Calculated properties

1. O vacancy in the interfacial region of orthorhombic HfO2(100) on amorphous Al2O3, 5.1 Å into the amorphous Al2O3 from interface 2, at a site bonded to 3 Al: hybrid DFT (HSE06) (remark: one site in one model; a metastable level; a lower structure may be missing; this method missed its lab check) defect charge transition energy (+2/+1) above the valence band edge of orthorhombic HfO2 3.42 eV, (+2/+1) thermodynamic charge transition level referenced to the conduction-band minimum of orthorhombic HfO2, positive downward 2.61 eV, thermodynamic charge-state transition energy (+2/+1) measured from the valence band top of amorphous Al2O3 3.06 eV, CTL (+2/+1) depth below the a-Al2O3 CBM 2.38 eV
2. O vacancy with 2 La in place of 2 Hf beside it near the interface of orthorhombic HfO2(100) on amorphous SiO2, 0.3 Å into the orthorhombic HfO2 from interface 1: hybrid DFT (HSE06) (remark: one site in one model; involves a charge at which the stack's own anions bond to each other; this method missed its lab check) defect charge transition energy (+2/0) above the valence band edge of orthorhombic HfO2 1.36 eV